{"compound": "β-Si₃N₄", "system": "C-Al pair (C_Si–Al_Si), total magnetic moment 0 μB for q = -1 and 1 μB for q = -2", "method": "HSE06", "remark": "the pair isn't bound at some charges; such values missed their lab check", "E(q = -1, R_eq of q = -2) − E(q = -1, R_eq of q = -1) [eV]": 1.29, "S (q = -1, from the q = -2 geometry)": 18, "effective vibrational energy ħΩ of the charge -1 state along the -1/-2 configuration coordinate [meV]": 67, "effective vibrational energy ħΩ of the charge -2 state along the -1/-2 configuration coordinate [meV]": 39, "luminescence band width at 0 K for capture of a hole by the defect with charge -2 [eV]": 0.45}
{"compound": "the reaction Ru(C2H5)Cp(CO)2* → Ru(cyclo[CCHCHCHCH])(C2H5)(CO)2* + H* on Ru(10-15) precovered with 8.9 O per nm²", "system": "1.69 nm² cell", "method": "RPBE//rev-vdW-DF2", "remark": "the layer has a lower arrangement that the search missed; the layer rearranges into a higher form than its reference, and a lower one may exist; the search may have missed a lower arrangement of the layer; it binds differently on the clean surface", "change in transition-state energy from the clean surface, with both energies relative to the gas [eV]": 1.14}
{"compound": "HfO₂", "space_group": "Pca2₁", "system": "H-Ti pair (Hᵢ–Ti_Hf), charge -2, spin 1/2, about C1 symmetry, nucleus: Ti with 7 O at 2.08 to 2.47 Å, part of the defect and with the most spin", "method": "DD-PBE0 on HSE06 geometries", "remark": "the electron may be partly the host's own", "atomic spin population (Voronoi partitioning) [electrons]": 0.916}
{"compound": "amorphous In-Zn-O with In:Zn = 5:1", "system": "In atom (bonded to 6 O; to 5 O without the defect; 3.02 Å from the defect) at interstitial H (charge -1; as a hydroxyl; nearest metals In at 2.6 Å, In at 3.0 Å, In at 3.0 Å, In at 3.3 Å and In at 3.3 Å)", "method": "r²SCAN", "remark": "not checked against measurements; a learned potential made the glass; the structure isn't a minimum in HSE06; it may ionize in a larger cell; metals trap two of the electrons, and in HSE06 such forms are almost never as stable as charge +1; includes a lasting rearrangement of the glass; without the cell's charged background, about 0.2 eV higher per unit of positive charge; with the core hole its sign may differ", "initial-state In 1s core-level binding energy shift relative to the In average in the defect-free film [eV]": -0.05, "initial-state In 1s core-level binding energy shift relative to the same atom in the defect-free structure [eV]": 0.05}
{"compound": "amorphous Ga-Zn oxide (Ga:Zn = 1:5)", "system": "Zn atom (bonded to 4 O; to 5 O without the defect; 2.40 Å from the defect) at an O vacancy (charge 0; the missing O was bonded to 5 Zn; nearest metals Zn at 1.9 Å, Zn at 2.0 Å, Zn at 2.1 Å, Zn at 2.4 Å and Zn at 2.6 Å)", "method": "r²SCAN", "remark": "not checked against measurements; a learned potential made the glass; with the core hole its sign may differ", "initial-state Zn 1s core-level binding energy shift relative to the Zn average in the defect-free film [eV]": 0.10, "initial-state Zn 1s core-level binding energy shift relative to the same atom in the defect-free structure [eV]": 0.38}
{"compound": "solid Nb(C11H19N2)3Cl2 (C11H19N2 has SMILES CC(C)(C)c1cc(C(C)(C)C)[n-]n1)", "system": "molecular crystal, space group P21/c, 4 formula units per primitive cell", "method": "r2SCAN-D4//rev-vdW-DF2", "remark": "the same calculation in rev-vdW-DF2 missed its lab check on differences between like compounds", "sublimation energy at 0 K without ZPE [kJ mol⁻¹]": 149.5, "molar enthalpy of sublimation at T = 298 K, taken as the electronic sublimation energy minus 2RT [kJ mol⁻¹]": 144.5, "D4 term of the sublimation energy excluding zero-point and thermal effects [kJ mol⁻¹]": 112.7}
{"compound": "amorphous mixed oxide of indium, gallium and zinc in the atomic proportions 1:1:4", "system": "O atom (bonded to 1 In, 1 Ga and 2 Zn; 2.78 Å from the defect) at an O vacancy holding one H (charge -1; as H on metal; the missing O was bonded to 1 In and 2 Zn; nearest metals Zn at 1.6 Å, Zn at 1.8 Å, In at 1.8 Å, In at 2.8 Å and Zn at 2.8 Å)", "method": "r²SCAN", "remark": "not checked against measurements; a learned potential made the glass; metals trap two of the electrons, and in HSE06 such forms are almost never as stable as charge +1; without the cell's charged background, about 0.2 eV higher per unit of positive charge; with the core hole its sign may differ", "initial-state O 1s core-level binding energy shift relative to the O average in the defect-free film [eV]": 0.26, "initial-state O 1s core-level binding energy shift relative to the same atom in the defect-free structure [eV]": -0.20}
{"compound": "amorphous mixed oxide of indium, gallium and zinc in the atomic proportions 2:1:2", "system": "O atom (bonded to 1 In and 3 Zn at 1.96 to 2.16 Å), defect-free, melt-quenched sample 6", "method": "r²SCAN", "remark": "such values missed their lab check; a learned potential made the glass", "nuclear quadrupole coupling constant C_Q of ¹⁷O [MHz]": 3.26, "quadrupolar asymmetry parameter η_Q": 0.38}
{"compound": "hydroxylated α-Al₂O₃(0001) surface with 15.3 bridging OH groups per nm²", "system": "gain peak (mostly the umbrella of CH3 bonded to C) in the infrared difference spectrum (after less before, reacting groups only, field normal to the surface, 20 cm-1 line width) of the step Ru(dmbd)(CO)3 → Ru(dmbd)(CO)2* + CO (dmbd = 2,3-dimethylbutadiene), cell area 1.4 nm²", "method": "r2SCAN+rVV10", "remark": "not checked against measurements; the product may have lower forms", "gain in integrated IR intensity per cell, taken as that of one line of matching height [km/mol]": 4.6}
{"compound": "wurtzite ZnO", "space_group": "P6₃mc", "system": "vacancy-Cu pair (Vac_O–Cu_Zn), charge 0, spin 1/2, about Cs symmetry, nucleus: O with 4 Zn at 1.97 to 2.01 Å, 3.12 Å from the atom with the most spin", "method": "PBEsol on HSE06 geometries", "remark": "this charge is never the stable one; not a gapped ground state in this method", "isotropic ¹⁷O hyperfine constant A_iso [MHz]": -1.20, "A_dip(¹⁷O) (A∥ = A_iso + 2A_dip) [MHz]": -1.35, "atomic spin population (Voronoi partitioning) [electrons]": 0.008}
{"compound": "amorphous Ga-Zn-O with Ga:Zn = 1:1", "system": "O atom (bonded to 2 Ga and 1 Zn; 3.36 Å from the defect) at an O vacancy (charge 0; the missing O was bonded to 1 Ga and 3 Zn; nearest metals Zn at 1.4 Å, Zn at 1.8 Å, Zn at 2.1 Å, Ga at 2.2 Å and Ga at 3.5 Å)", "method": "HSE06 on r2SCAN geometries", "remark": "such values missed their lab check; a learned potential made the glass; the sign means little, as η is near 1", "nuclear quadrupole coupling constant C_Q of ¹⁷O [MHz]": 4.87}
{"compound": "GaN (wurtzite), Ca content 16.7% and Sn content 16.7% of cation sites", "system": "stress-free, one Ga₃₂Ca₈Sn₈N₄₈ SQS, homogeneous ferroelectric reversal along the path through the layered-hexagonal nonpolar reference", "method": "r2SCAN+rVV10", "remark": "this method missed its lab check; real films switch at far lower fields", "forward-switching intrinsic E_c, from the steepest gradient of the energy–polarization path [MV/cm]": 30.6, "intrinsic coercive field from max. dE/dP along the path, backward switching [MV/cm]": 29.6}